| Compound | Symmetry | Method | Result |
|---|---|---|---|
| TaO2(100)/Li3P(10-10) junction, fit 2 | - | r2SCAN+rVV10 | shortest nearest-neighbour distance across the interface 1.81 angstrom; interface dipole (ID) 2.17 eV |
| Li(110)/TaTe2(20-1) junction | - | r2SCAN+rVV10 | interface separation energy 1.37 J/m^2; shortest nearest-neighbour distance across the interface 2.59 angstrom; work function difference (Li minus TaTe2) -1.67 eV |
| BaMgF4(010) with a CsPbCl3(110) overlayer | - | r2SCAN+rVV10 with HSE06 band edges | barrier height for holes going from CsPbCl3 to BaMgF4 5.24 eV; barrier height for electrons going from BaMgF4 to CsPbCl3 -2.68 eV |
| Cu(111)/TaTe2(20-1) junction | - | r2SCAN+rVV10 | interface separation energy 1.21 J/m^2; shortest nearest-neighbour distance across the interface 2.57 angstrom; work function difference (Cu minus TaTe2) -0.0890 eV |
| PbSe(110)/ZnTe(110) junction | - | r2SCAN+rVV10 | interface separation energy 0.784 J/m^2; shortest nearest-neighbour distance across the interface 2.46 angstrom; interface dipole (ID) -0.588 eV |
| SrPd2(110)/Rb2Se(110) junction, fit 2 | - | r2SCAN+rVV10 | shortest nearest-neighbour distance across the interface 2.62 angstrom; interface dipole (ID) 2.15 eV |
| BeCdP4Sn2 | I-4 | derived from HSE06 and from an estimate of the branch point (r2SCAN) | EBP − E_VBM (shifted) 0.417 eV |
| Mo0.25W0.75S2 on WS2 | - | r2SCAN+rVV10 | interlayer adhesion energy 18.0 meV/Å^2; d_int 3.41 angstrom; interfacial dipole shift 0.0135 eV |